First-principles data

PET-MAD-S 1.6 (machine-learned potential) gives Nb4N5 (space group I4/m, #87) (+0.8% biaxial strain in the (001) plane) a lowest q = 0 optical phonon frequency ν_opt (minus sign if imaginary) of 112.4 cm-1.
PET-MAD-S 1.6 (machine-learned potential) predicts that AgGaSe2O8 (space group C2/m, #12) has a lowest q = 0 optical phonon frequency ν_opt (minus sign if imaginary) of 45.20 cm-1.
DFT (PBEsol) gives Pb5SnTe6 (space group P-3m1, #164) a lowest q = 0 optical phonon frequency ν_opt (minus sign if imaginary) of 28.06 cm-1, an orientation-averaged phonon thermal conductivity at 300 K of 1.709 W m-1 K-1, a basal-plane (⊥ c) lattice thermal conductivity at T = 300 K of 1.613 W m-1 K-1, a lattice thermal conductivity κ_L along c at 300 K of 1.901 W m-1 K-1 and a mean κ_lat of the monoisotopic crystal at T = 300 K of 1.714 W m-1 K-1.
DFT (PBEsol) predicts that NbAs (space group I41md) (+1.8% shear strain between [100] and [001]) has a lowest q = 0 optical phonon frequency ν_opt (minus sign if imaginary) of 149.7 cm-1.
DFT (PBEsol) predicts that Ba2SiGeO6 (space group P2_1, #4) has a lowest q = 0 optical phonon frequency ν_opt (minus sign if imaginary) of 35.23 cm-1, a mean clamped-ion dielectric constant of 3.200 and a mean long-wavelength refractive index of 1.789.
r2SCAN meta-GGA predicts that CaCdSn2O6 (space group Imm2, #44) (on the lattice of CaMgSn2O6) has a lowest q = 0 optical phonon frequency ν_opt (minus sign if imaginary) of 57.91 cm-1, a mean clamped-ion dielectric constant of 4.107 and a mean long-wavelength refractive index of 2.027.
PET-OMAD-S (machine-learned potential) predicts that ZrTi4VN6 (space group P3m1, #156) has a lowest q = 0 optical phonon frequency ν_opt (minus sign if imaginary) of 111.2 cm-1.
DFT (PBEsol) predicts that BaB2SiTe6 (space group P1, #1) (on the lattice of BaB2SiSe6) has a lowest q = 0 optical phonon frequency ν_opt (minus sign if imaginary) of 58.28 cm-1.
HSE06 hybrid DFT predicts that SrMgCu2 (space group R-3m, #166) has a lowest q = 0 optical phonon frequency ν_opt (minus sign if imaginary) of 79.17 cm-1.
MACE-MPA-0+D3(BJ) (machine-learned potential) gives AgAl2S3I (space group Cm, #8) a lowest q = 0 optical phonon frequency ν_opt (minus sign if imaginary) of 27.91 cm-1.
DFT (PBEsol) predicts that Fe2Co (space group I4/mmm, #139) (at 16 GPa) has a lowest q = 0 optical phonon frequency ν_opt (minus sign if imaginary) of 274.0 cm-1.
HSEsol predicts that Cu3AgCl4 (space group I-42m, #121) has a lowest q = 0 optical phonon frequency ν_opt (minus sign if imaginary) of 32.85 cm-1.